Computed values

TASK predicts that a (1 0 0)-oriented tetragonal NdRu2Ge2 surface (space group I4/mmm, no. 139) (thickness t = 6.3 Å) has a density of electronic states g(E) within roughly 0.2 eV on either side of the Fermi level of 0.608 states/eV per atom.

HISS gives Cd substituting for Ta (site 1 of 2) in 6R-TaSe2 (space group R3m) (1 in 8) (remark: doubtful: the cells may differ in a second way, such as a distortion that only some of them made, so their differences needn't come from the stated change) a density of electronic states g(E) within roughly 0.4 eV on either side of the Fermi level of 0.328 states/eV per atom.

HSE03 predicts that In substituting for Pd (next to 8 Ag and 4 Pd) in Pd4Ag5 (space group C2/m) (1 in 16) has a density of electronic states g(E) within roughly 0.4 eV on either side of the Fermi level of 0.245 states/eV per atom.

r2SCAN gives orthorhombic Zn2GePbAs4 (space group Fmm2, no. 42) an average volume per atom of 24.5 Å³/atom.

r2SCAN gives a (0 0 1)-oriented orthorhombic BaCuSn2 surface (space group Cmcm, no. 63) (thickness t = 4.6 Å) an average nearest-neighbor distance ⟨dNN⟩ of 2.785 Å, a z_max − z_min of the slab's atomic positions of 2.722 Å and a minimum atomic pair distance r_min of 2.554 Å.

HSE06 predicts that a (0 1 0)-oriented monoclinic MgPb3S3Se surface (space group Cm, no. 8) (thickness t = 4.1 Å) has a CBM depth below vacuum of 2.62 eV.

PET-OMat-S (machine-learned potential) gives a neutral vacancy on the ruthenium sublattice in tetragonal Sr2RuRhGe2 (space group P-4m2, no. 115) (24-site supercell, all Δμ = 0 relative to the elemental phases) (remark: doubtful: it relaxed to a cell whose proportions differ from the given one's by over 8%) an E_f of 1.20 eV.

HSE06 predicts that a substitutional silicon impurity at the phosphorus site in trigonal Pb3Mn3P2TeO14 (space group P321, no. 150) (site fraction 1/4) (remark: not the ground state) has an a-axis lattice constant of 8.579 Å, a length of lattice vector c of 5.292 Å, an average distance from the dopant site to its 4 nearest neighbors of 1.637 Å and a change in average atomic volume of -1.282 %.

vdW-DF2 gives a neutral Sr interstitial in Li2SrSe2 (space group P-3m1) (30-atom cell) (remark: doubtful) a total magnetic moment per cell of 0.000 μ_B.

r2SCAN+D3(BJ)-ATM predicts that monoclinic CaGa4O7 (space group C2/c, no. 15) has a calculated largest energy gap near the Fermi level of 3.361 eV and a calculated electronic gap between occupied and empty levels of 3.361 eV.

GFN1-xTB (tight binding) predicts that monoclinic NbMoS2Se2 (space group Pm, no. 6) (remark: doubtful: it relaxed to a cell whose proportions differ from the given one's by over 8%) has a density of electronic states g(E) within roughly 0.4 eV on either side of the Fermi level of 0.522 states/eV per atom.

WC gives the (100) surface of LaRhGa (space group P4/nmm) (4.3 Å film) a density of electronic states g(E) within roughly 0.2 eV on either side of the Fermi level of 0.990 states/eV per atom.

r2SCAN predicts that neutral antisite titanium on the iron sublattice (site 2 of 3) in tetragonal Ti4Fe3Pd (space group P4/mmm, no. 123) (32-atom host supercell) (remark: doubtful: the result may have an error that comes from the set-up or the analysis) has an avg. 1NN radial relaxation around the defect (+ outward, − inward) of 0.040 Å.

HSE06 gives a substitutional tellurium impurity at the bromine site in a sheet of CaOBr (site fraction 1/8) an a-axis lattice constant of 4.454 Å, a lattice constant b of 6.355 Å, a height difference Δz between the highest and lowest atoms of 6.590 Å, an average distance from the dopant site to its 3 nearest neighbors of 3.198 Å and a relative change in area per atom of 0.010 %.

HSE06 predicts that the neutral copper interstitial in monoclinic BaLaF5 (space group C2/c, no. 15) (28-atom host supercell) has a calculated largest energy gap near the Fermi level of 2.591 eV, a calculated electronic gap between occupied and empty levels of 1.702 eV, a total magnetic moment per cell of 1 μ_B and a maximum site-projected spin moment of 0.123 μ_B.

In the lab, bulk TiO2 (anatase, I41/amd) shows a smallest direct gap of 3.5 eV. HSE12s predicts that the (101) surface of anatase TiO2 (space group I41/amd) (10.5 Å film) has a calculated minimum direct energy gap of 5.025 eV.